DFT results

[r2SCAN+rVV10] tetragonal In₂GaTe₄ (I-42m): L* (CIELAB colour) = 64, CIELAB red-green coordinate a* = 2, CIE 1976 b* coordinate = -7, C* = 8
[r2SCAN+rVV10] monoclinic Cs₂ZnNp₂S₆ (C2/m): minimum zinc–sulfur bond distance d_min = 2.39 Å, minimum neptunium–sulfur bond distance d_min = 2.66 Å, minimum cesium–sulfur bond distance d_min = 3.45 Å
[DFT-r2SCAN] monoclinic RhPdCu₃ (Cm): E_f = -0.01 eV per atom
[DFT-r2SCAN] CaY3Se4 (Cmmm): Re(ε) at 633 nm = -2.8, imaginary part of the dielectric function at 633 nm = 1.7
[DFT-HSE06] monoclinic BaAgZnF₆ (C2): calculated direct band gap = 2.94 eV
[DFT-r2SCAN] rhombohedral LaYS₂ (R-3m): Re(ε) at 633 nm = -4.3, imaginary part of the dielectric function at 633 nm = 2.4
[r2SCAN+rVV10] tetragonal LaCu₂Sb₂O₄Se₂ (I4/mmm): L* (CIELAB colour) = 56, CIELAB red-green coordinate a* = -4, CIE 1976 b* coordinate = 1, C* = 4
[DFT-HSE06] Y3Re2O10 (C2/m): calculated energy gap = 1.27 eV
[DFT-r2SCAN] monoclinic Ag₂Mg₃F₈ (C2/m): electron density-of-states effective mass = 0.59 m_e, Nc at 300 K = 1.1e+19 cm^-3, splitting between the lowest and second-lowest conduction bands = 3.47 eV, mh = 21 m_e, mdh* = 17 m_e, effective valence band density of states (300 K) = 1.8e+21 cm^-3
[DFT-r2SCAN] hexagonal AcPd₃Au₂ (P6/mmm): volume per atom = 20.1 Å3/atom
[DFT-r2SCAN] monoclinic SrCaGaGeN (P2₁/m): elastic stiffness C46 = 7.9 GPa
[DFT-r2SCAN] monoclinic Pd₂Pt₂Au₃ (C2/m): closest Pd–Pd contact distance = 2.76 Å, closest Pt–Pt contact distance = 2.79 Å, closest Au–Au contact distance = 2.80 Å